DFT results

Al3Ga2InAs6 (space group Cm)
functional: PBEsol
formation energy per atom: -0.3 eV/atom